| compound | space group | system | functional | remark | result |
|---|---|---|---|---|---|
| Sr3RuC4 | No. 12 | - | r2SCAN+SOC | - | average DOS within approximately ±0.2 eV of the Fermi level 0.135 states/eV per atom |
| (100) Ni5Ge surface | No. 65 | 3.5 Å film | DFT (r2SCAN) | - | surface energy σ 2.20 J m⁻² |
| TaPd5Al | No. 123 | neutral V_Ta, 28-atom cell, from the pure elements | DFT (r2SCAN) | - | E_f 2.13 eV |
| SrMg2InGe | No. 107 | - | WC | - | average DOS within approximately ±0.4 eV of the Fermi level 0.288 states/eV per atom |
| Sr3Hf2O7 | No. 68 | S_O (site 2 of 3), 1 in 14 | DFT (LDA) | doubtful: it includes the strain energy of another functional's geometry | substitutional energy 2.78 eV |
| CaTiN2 | Pmmn | (100) surface, 9.0 Å film | DFT (LDA) | doubtful: it includes the strain energy of another functional's geometry | surface energy σ 1.47 J m⁻² |
| Zn7Al | No. 139 | - | hybrid DFT (HSE06) | - | average DOS within approximately ±0.2 eV of the Fermi level 0.255 states/eV per atom |
| (100) In2Te surface | No. 12 | 12.5 Å film | hybrid DFT (HSE06) | - | average DOS within approximately ±0.2 eV of the Fermi level 0.184 states/eV per atom |
| Ti2PtNi2 | - | film, in (100) orientation,, about 10 Å thick (on the ordered crystal's own axes), with Pd for the outermost Ni | DFT (PBEsol) | - | average nearest-neighbour interatomic distance 2.461 Å; vertical height h between the lowest and highest atoms 8.910 Å; distance from a substituted site to the nearest host atom in the film 2.525 Å |
| La2Nb25C27 | No. 139 | middle pair | DFT (PBEsol) | doubtful | E(pair) − E(isolated defects) 0.628 eV |
| In3P2As | No. 5 | - | PET-OMAD-S (machine-learned potential) | - | lowest zone-center optical phonon frequency (negative if imaginary) 59.32 cm⁻¹ |
| Cu2ZnSnSe4 | No. 42 | - | AK13 | - | strong-absorption onset (α = 10 μm⁻¹) 1.186 eV; reflectance R at λ = 589 nm 25.38 %; index of refraction n for 589 nm light 2.679; imaginary part of the refractive index at 589 nm 0.908; index of refraction n for 193 nm light 2.287; imaginary part of the refractive index at 193 nm 1.482 |